{"formula": "bare Ru(0001) versus methylated amorphous SiO2 (a model of SiOCH), with 2.8 Si-CH3 and 1.4 OH per nm²", "case": "initial uptake of bis(ethylcyclopentadienyl)ruthenium after the inhibitor 1,2-ethanedithiol (100 Pa; a full layer wherever it stays), P_prec = 10 Pa", "xc": "transition-state theory on rev-vdW-DF2//r²SCAN+rVV10 (no better than guessing on published processes)", "remark": "this method missed its lab check on sticking probabilities; first steps on ideal surfaces, not a film's selectivity; one patch of a glass that a learned potential made; the slab may have a lower form; this approach missed its lab check on selectivity; uptake on Ru(0001) is rough; uptake on SiOCH may be too high", "log10 of the uptake rate on Ru(0001) over that on SiOCH (250 °C)": 9.1, "log10 of the uptake rate on Ru(0001) over that on SiOCH (350 °C)": 6.9}